Computed values

formula; system; functional; result
an isolated pair of neutral Co and Mo atoms; lowest electronic state found, positive if the Mo end is positive; scalar-relativistic r2SCAN; "electric dipole moment at an internuclear distance of 0.6 Å 3.24 D; electric dipole moment at an internuclear distance of 0.7 Å 2.05 D; electric dipole moment at an internuclear distance of 0.8 Å 2.22 D; electric dipole moment at an internuclear distance of 0.9 Å 2.15 D; electric dipole moment at an internuclear distance of 1 Å 2.26 D; electric dipole moment at an internuclear distance of 1.1 Å 2.28 D"
gaseous Hf(N(CH3)2)3(OSiH3); -; ωB97X-D3(BJ); dipole moment 1.68 D